Simulation summary

At the PBEsol+SOC level, rhombohedral dysprosium aluminate (DyAlO3) (R-3c) shows a highest spin magnetic moment among all atomic sites of 4.754 μB and a maximum absolute site-resolved orbital moment m_orb of 2.824 μB. In the lab, DyAlO3 (orthorhombic perovskite, Pnma) shows an ordered moment of 9.2 μB (for Dy).